DFT results

In5Ga3Se6S2 (P3m1) by HSE06+D3(BJ) → computed largest gap near E_F 1.397 eV, computed energy gap between occupied and unoccupied states 1.397 eV
CrCoMgS4 (Imma, orthorhombic) by TM → largest atomic spin magnetic moment 2.871 Bohr magnetons
AlFeMnMo (P4mm, tetragonal), substitutional Ti impurity at the Mn site (Ti_Mn), 1 of 8 replaced by r2SCAN+rVV10 → substitutional energy 0.79 eV
disodium peroxide (Cmce, orthorhombic) by hybrid DFT (HSE06) → lattice parameter along the a axis 5.985 angstrom, b lattice parameter 6.140 angstrom, lattice constant c 5.632 angstrom, ρ 2.503 g cm⁻³, mean nearest-neighbour distance 1.915 angstrom, shortest interatomic distance d_min 1.491 angstrom; vs observed: NaO (P-62m): density 2.61 g/cm³
Eu2O2S (P-3m1), (10-11) surface, 8.9 Å film by DFT (PBEsol) → γ_surf 1.35 J/m²
W2S3Se (P3m1, trigonal) by DFT-LDA → computed largest gap near E_F 0.877 eV, computed energy gap between occupied and unoccupied states 0.877 eV
VCuK2S4 (Fddd, orthorhombic), substitutional P impurity at the S site (P_S), 1 of 16 replaced by DFT (PBEsol) → substitutional energy 2.29 eV
Ti4FeCoIn2 (P-1) by vdW-DF-C09 → density of states within about 0.4 eV of the Fermi energy 0.874 states/eV per atom
SnMgRbCs (Amm2, orthorhombic) by hybrid DFT (HSE06) → computed largest gap near E_F 0.470 eV, computed energy gap between occupied and unoccupied states 0.470 eV
Ga2MgGeN4 (I-42m, tetragonal), (100) surface, slab thickness = 6.9 Å by PET-OMat-S (machine-learned potential) → γ_surf 2.86 J/m²
InNaFr2Br6 (Fm-3m, cubic), neutral interstitial Fr (Fr_i), vs. pure elements, 30 atoms/cell by DFT (PBEsol) → E_f 0.86 eV
FeCoPt (I4mm), (100) surface, 5.3 Å film by HSE12s → computed E_g 0.00 eV
Pb4NaCs3 (P21/m, monoclinic), substitutional Sb impurity at the Pb site (Sb_Pb) (5-fold site), 1 of 16 replaced by DFT-LDA (remark: doubtful: it includes the strain energy of another functional's geometry) → substitutional energy -0.22 eV
In6Ag4Au5 (Cm, monoclinic), substitutional Pb impurity at the Ag site (Pb_Ag) (site 3 of 4), 1 of 12 replaced by DFT (r2SCAN) → density of states within about 0.4 eV of the Fermi energy 0.342 states/eV per atom
silver aluminum ditelluride (I-42d, tetragonal), substitutional As impurity at the Te site (As_Te), 1 of 16 replaced by HSE12 → computed largest gap near E_F 1.595 eV, computed energy gap between occupied and unoccupied states 0.717 eV, total spin magnetic moment of the cell 1 Bohr magnetons, largest atomic spin magnetic moment 0.325 Bohr magnetons; vs observed: undoped AgAlTe2 (chalcopyrite, I-42d): band gap 2.27 eV (direct)
Pd2NiTe4 (C2/m) by hybrid DFT (HSE06) (remark: doubtful: it includes the strain energy of another functional's geometry) → formation energy per atom -0.36 eV/atom
SnZnCs2Te4 (I-42m, tetragonal) by DFT-LDA (remark: doubtful: it includes the strain energy of another functional's geometry) → formation energy per atom -0.60 eV/atom
In3Pd2Mg2 (C2/m, monoclinic), (110) surface, slab thickness = 7.8 Å by DFT-LDA → density of states within about 0.2 eV of the Fermi energy 0.416 states/eV per atom
Si3C2Ge (P-4m2, tetragonal), neutral interstitial F atom (F_i), vs. pure elements, 48 atoms/cell by DFT-LDA (remark: doubtful: it includes the strain energy of another functional's geometry) → E_f -2.28 eV
In7P6As (P1, triclinic), neutral vacant In site (Va_In) (site 1 of 7), 28-atom supercell by DFT (r2SCAN) (remark: doubtful: the moment doesn't fit the electron count, so bands are partly filled on this k-mesh) → total spin magnetic moment of the cell 0.663 Bohr magnetons, largest atomic spin magnetic moment 0.149 Bohr magnetons
AlIn3N4 (Pmn21, orthorhombic), neutral vacant In site (Va_In) (site 2 of 3), 32-atom supercell by DFT (r2SCAN) → avg. 1NN radial relaxation around the defect (+ outward, − inward) 0.170 angstrom, largest displacement magnitude among host-lattice atoms 0.252 angstrom
Au (Fm-3m) by HSEsol → density of states within about 0.4 eV of the Fermi energy 0.232 states/eV per atom
RbCl2F (P4/mmm, tetragonal), (110) surface, slab thickness = 14.0 Å by DFT (PBEsol) → ionization energy 6.09 eV
β-indium(II) selenide (P63/mmc, hexagonal), substitutional Hf impurity at the In site (Hf_In), 1 of 16 replaced by vdW-DF3-opt1 → computed energy gap between occupied and unoccupied states 0.000 eV